| compound | case | method | remark | result |
|---|---|---|---|---|
| near-interface arsenic vacancy at the Al2O3/In0.5Ga0.5As(001) interface with cation termination | 2.0 Å into the In0.5Ga0.5As from interface 1, the upper cation-terminated (001) face of In0.5Ga0.5As against Al2O3, at a site bonded to 2 Ga + 2 In | HISS | one site in one model; shallow levels aren't counted; includes a wider rearrangement of the stack | stable charge with the Fermi level at the VBM of In0.5Ga0.5As 1 e; stable charge with the Fermi level at the CBM of In0.5Ga0.5As -1 e |
| gaseous P(SMe)3 | name: tris(methanethiolato)phosphine | binary-encounter-Bethe (BEB) theory on G0W0 levels//ωB97X-D3(BJ) | not checked against measurements | total electron-impact ionization cross section at 10 eV 0.788 Å²; total electron-impact ionization cross section at 12 eV 2.55 Å²; total electron-impact ionization cross section at 15 eV 5.92 Å²; total electron-impact ionization cross section at 20 eV 12.1 Å²; total electron-impact ionization cross section at 30 eV 20.1 Å²; total electron-impact ionization cross section at 50 eV 25.5 Å² |
| bare Mo(110) | band of the umbrella of CH3 bonded to N (2 modes per cell) at the reacting site before the step NMe2* → MeN=CH2* + H* (earlier: NMe2 is adsorbed alone), 1.1 nm² cell | r2SCAN+rVV10 | not checked against measurements | infrared intensity (per cell, field normal to the surface) 1.1 km/mol |
| amorphous In-Ga-Zn oxide (In:Ga:Zn = 2:1:1) | In atom (with a share of the trapped electrons; neighbours O at 2.12, 2.14, 2.16 and 2.45 Å; nearest metal Zn at 2.75 Å; 3.15 Å from the defect) at interstitial H (charge -1; as a hydroxyl; nearest metals Zn at 2.4 Å, Zn at 2.4 Å, Ga at 2.8 Å, In at 2.9 Å and Ga at 3.0 Å) | HSE06 on r2SCAN geometries | such values missed their lab check, which had only other elements; a learned potential made the glass; it may ionize in a larger cell; metals trap two of the electrons, and in HSE06 such forms are almost never as stable as charge +1; the sign means little, as η is near 1 | quadrupole coupling C_Q of ¹¹⁵In -282 MHz; field-gradient asymmetry η 0.99 |
| inward transport of oxygen atoms at the (111)-oriented platinum surface | the most weakly bound atom of an adsorbed layer of 10.6 O atoms/nm² (5 per cell), with the others left on the surface, from its most stable site up to 2.15 Å deep to that 2.15 to 4.3 Å deep | BEEF-vdW + harmonic transition-state theory on rescaled rev-vdW-DF2 geometries and vibrations | not checked against measurements; the layer reconstructs the surface, and other reconstructions may be lower; the saddle leads to a state with a displaced host atom | log10 of the rate constant in s⁻¹ (200 °C) 3.1; log10 of the rate constant in s⁻¹ (300 °C) 4.8; log10 of the rate constant in s⁻¹ (400 °C) 6.1 |
| perfect crystal of hcp Ru | pulled normal to (10-13) at 0 K with the lateral lattice held and no shear, in its smallest cell, which allows no slip, tension positive | GGA-PBEsol | - | normal stress (at 13.5% strain) 41.6 GPa; normal stress (at 15% strain) 39.8 GPa; normal stress (at 18% strain) 37.4 GPa; normal stress (at 21% strain) 36.0 GPa |
| amorphous indium gallium zinc oxide with an atomic ratio of In:Ga:Zn = 4:1:1 | In atom (bonded to 5 O and 1 H; to 6 O without the defect; 2.19 Å from the defect) at an O vacancy holding one H (charge +1; as H on metal; the missing O was bonded to 3 In; nearest metals In at 2.1 Å, In at 2.3 Å, In at 2.5 Å, In at 3.1 Å and In at 3.2 Å) | HSE06 on r2SCAN geometries | such values missed their lab check, which had only other elements; a learned potential made the glass | quadrupole coupling C_Q of ¹¹⁵In -415 MHz |
| gas-phase oxygen transfer Rh(EtCp) + N2O → RhO(EtCp) + N2 | - | transition-state theory with Eckart tunneling on PBE0-D3(BJ)//ωB97X-D3(BJ) | the same calculation in ωB97M-V missed its lab check on rates; needs a change of spin, so may be far slower; overstated, as the saddle lies below the reactants; a far lower saddle may exist | log10 of the rate constant in cm³ molecule⁻¹ s⁻¹ (100 °C, triplet path, high-pressure limit) -10.0; log10 of the rate constant in cm³ molecule⁻¹ s⁻¹ (200 °C, triplet path, high-pressure limit) -10.7; log10 of the rate constant in cm³ molecule⁻¹ s⁻¹ (300 °C, triplet path, high-pressure limit) -11.2; log10 of the rate constant in cm³ molecule⁻¹ s⁻¹ (400 °C, triplet path, high-pressure limit) -11.5 |
| bare MgO(100) | band of the rock of CH3 bonded to Si (the highest in wavenumber of 3 such; 2 modes per cell) at the reacting site after the step SiMe3(NMe2) → SiMe3* + NMe2*, 1.4 nm² cell | r2SCAN+rVV10 | the product may have lower forms | share of the named motion in the band 62 % |
| amorphous indium gallium zinc oxide with an atomic ratio of In:Ga:Zn = 1:4:1 | O atom (neighbours Ga at 1.82 Å (which has 3 O), Ga at 1.86 Å (5 O), Zn at 2.02 Å (5 O); 2.86 Å from the defect) at interstitial H (charge -1; as H on metal; nearest metals Ga at 1.6 Å, Zn at 1.8 Å, Ga at 2.8 Å, Ga at 2.9 Å and In at 3.1 Å) | HSE06 ΔSCF on r2SCAN geometries | not checked against measurements; a learned potential made the glass; usually not the lowest form at this charge; includes a lasting rearrangement of the glass; without the cell's charged background, about 0.2 eV higher per unit of positive charge | core-level O 1s binding-energy shift (relative to its element's mean in the defect-free film) -0.60 eV |
| 5-layer MoS2 stack with stacking sequence AbA BaB CbC BcB CbC from bottom to top | sites lettered from the bottom, anions in capitals | optB86b-vdW | not checked against measurements; this method probably binds layers somewhat too strongly | interlayer binding energy (per interface) 25.31 meV/Å² |
| amorphous In-Ga mixed oxide with a molar In-to-Ga ratio of 1:5 | O atom (bonded to 3 Ga; 2.92 Å from the defect) at an O vacancy (charge 0; the missing O was bonded to 1 In and 2 Ga; nearest metals Ga at 1.3 Å, Ga at 1.8 Å, In at 2.4 Å, Ga at 3.3 Å and Ga at 3.6 Å) | r²SCAN | such values missed their lab check; a learned potential made the glass | quadrupole coupling C_Q of ¹⁷O 5.74 MHz; field-gradient asymmetry η 0.21 |
| m-HfO2 | Sr_Hf-V_O complex, on the O site with 3 Hf neighbours at a mean 2.08 Å, net spin 0 μB at charge 0 and 1 μB at charge -1 | HSE | the host also self-traps holes; such values missed their lab check | emission width at 0 K (hole capture at charge -1) 0.52 eV |
| hydroxylated α-cristobalite SiO2(101) (single silanols, 4.9 OH/nm²) | Ta atom (bonded to 5 O, and to O of the surface) of intact adsorbed Ta(OMe)5, coverage 0.61 per nm² | r2SCAN ΔSCF on r2SCAN+rVV10 geometries | not checked against measurements; less sure for a transition metal in a compound | core-level Ta 4f7/2 binding-energy shift (relative to Ta bonded to 5 O in gaseous Ta(OMe)5) -0.02 eV; initial-state part of the Ta 4f7/2 shift (relative to Ta bonded to 5 O in gaseous Ta(OMe)5) 0.62 eV; final-state (screening) part of the Ta 4f7/2 shift (relative to Ta bonded to 5 O in gaseous Ta(OMe)5) -0.64 eV |
| single Rh adatom on Co_1ML/Rh(111) (pseudomorphic) | - | transition-state theory on PBEsol | not checked against measurements; a lower site may have been missed; it's partly embedded in the top layer; the added element's arrangement is assumed | rate per path of hopping in the easiest direction (25 °C) 1.2e+08 s⁻¹; rate per path of hopping in the easiest direction (100 °C) 9.4e+08 s⁻¹; rate per path of hopping in the easiest direction (250 °C) 1e+10 s⁻¹; rate per path of hopping in the easiest direction (400 °C) 3.8e+10 s⁻¹ |
| gas-phase dissociative electron attachment e⁻ + Hf(iPr)(NMe2)3 → Hf(NMe2)3⁻ + iPr | - | r2SCAN-D4//ωB97X-D3(BJ) | not checked against measurements | thermochemical threshold energy at 0 K 2.67 eV |